Calculated properties

Compound & Space group & System & Theory & Remark & Result & measured \\
\hline
Ge3 Pb1 Si2 & Cm & - & GGA-PBEsol & - & formation energy from the elements 0.18 eV/atom & - \\
Ta3Mo2VC6 & Pm & -4.5% biaxial strain in the (100) plane & GGA-PBE & - & maximum first-shell bond length around carbon 2.378 angstrom; (100) out-of-plane strain 4.091 % & - \\
SnSiGe2O8 & C2/m & C2/m order with 67% unlike pairs & GGA-PBE & - & cell volume per atom 10.0 Å^3/atom & - \\
Al4 Co3 Rh1 & Im-3m & biaxially strained by -1.5% in the (110) plane & PET-OMAD-S (machine-learned potential) & - & ΔE vs. the undeformed cell 6.671 meV per atom; mean in-plane normal stress in the tension-positive convention -6.274 GPa & - \\
CuPt-ordered GaAlAs2 & R3m & +3.6% uniaxial strain along [0001] & PET-OMAD-S (machine-learned potential) & - & cell volume per atom 23.3 Å^3/atom & - \\
Al2TaNbO8 & Pnc2 & -0.75% biaxial strain in the (100) plane & mBJ & - & calculated band gap 3.88 eV & - \\
Nb1 S2 Sn1 & P63/mmc & - & DFT-LDA & doubtful & N(E) within ~0.2 eV of EF 0.362 states/eV per atom & - \\
Bi2 Fe1 O6 Sn1 & Cm & - & r2SCAN meta-GGA & not the ground state & calculated band gap 0.00 eV & - \\
Br3 Cl3 Cs2 Pb1 Sn1 & Pm & P = 3 GPa & LAK & - & mh* (harmonic average over directions) 0.207 m₀ & - \\
ordered WSe0.5Te1.5 & Pm & uniaxial strain ε = -1.5% along [010] & r²SCAN+D3(BJ) & - & maximum first-shell bond length around selenium 2.712 angstrom; average Poisson strain 0.485 % & - \\
strontium titanate & P4mm & biaxially strained by +1.6% in the (001) plane & GGA-PBE & - & electron band mass 0.58 m₀ & SrTiO3 (phase not stated): electron mass = 4.9 m_e (5.3e+20 carriers per cm³, 4.2 K, density-of-states, all ellipsoids, n-type hydrogen-reduced, magnetic susceptibility) \\
rock-salt zirconium nitride & - & - & DFT-LDA & - & bulk modulus B 288 GPa & bulk modulus = 248 GPa \\
tungsten disulfide & P63/mmc & biaxially strained by +3% in the (0001) plane & HSE06 hybrid DFT & - & calculated band gap 1.16 eV & unstrained WS2 (2H, P63/mmc): band gap = 1.3 eV (indirect) \\
O4 Ta1 V1 & Cmmm & biaxially strained by +0.8% in the (001) plane & MACE-MPA-0 (machine-learned potential) & - & ΔE vs. the undeformed cell 1.308 meV per atom; mean in-plane normal stress in the tension-positive convention 2.231 GPa & - \\
In2 S2 Sn1 Te2 & I-4m2 & at the lattice parameters of SnBi2S2Te2 & DFT-LDA & - & N(E) within ~0.2 eV of EF 0.315 states/eV per atom & - \\
Fe2 Ni1 Pt1 & Cmmm & - & GGA-PBEsol & - & cell volume per atom 12.3 Å^3/atom & - \\